First-principles data

When the gas-phase protolysis TiCpCl3 + HI → TiCpCl2I + HCl is calculated with ωB97X-D3(BJ), the Ti-I distance (new bond in the first product) is 2.56 Å, the Ti-I Mayer bond order (new bond in the first product) is 1.18, the Hirshfeld charge on the Ti in the first product is 0.30 e, the H-Cl distance (new bond in the second product) is 1.28 Å and the H-Cl Mayer bond order (new bond in the second product) is 0.99.